Simulation summary

1. a-Ga-Zn-O (cation ratio Ga:Zn = 2:1), O atom (bonded to 3 Ga; 3.38 Å from the defect) at an O vacancy with two H 3.4 and 5.8 Å away (charge +2; as one H on metal and a hydroxyl; the missing O was bonded to 2 Ga and 1 Zn; the metals nearest to the vacant site are Ga at 1.7 Å, Ga at 2.0 Å, Zn at 2.2 Å, Ga at 3.3 Å and Zn at 3.4 Å): r2SCAN (remark: such values missed their lab check; a learned potential made the glass; includes a lasting rearrangement of the glass) ¹⁷O quadrupole coupling constant (C_Q) 5.76 MHz, ηQ 0.29
2. a-In-Ga-O (cation ratio In:Ga = 1:2), O atom (bonded to 3 Ga; 3.24 Å from the defect) at an O vacancy with one H 3.6 Å away (charge -1; as H on metal; the missing O was bonded to 1 In and 2 Ga; the metals nearest to the vacant site are In at 1.5 Å, Ga at 1.7 Å, In at 2.5 Å, Ga at 3.0 Å and Ga at 3.3 Å): r2SCAN (remark: such values missed their lab check; a learned potential made the glass; metals trap two of the electrons, and in HSE06 such forms are almost never as stable as charge +1) ¹⁷O quadrupole coupling constant (C_Q) 6.17 MHz, ηQ 0.77